Computed values

When V4MnRu3 (P4/mmm) is calculated with r2SCAN, the avg. Im ε_inter for λ from 800 to 2500 nm is 37.